{"compound": "Ga2AlN2P", "space_group": "P63mc", "system": "Si substituting for P, 1 in 6", "method": "PBEsol", "substitution energy [eV]": 1.3}
{"compound": "IrCo₃Te₈", "space_group": "#12", "system": "ultrathin sheet, 2 layers", "method": "PBEsol", "work function [eV]": 4.6}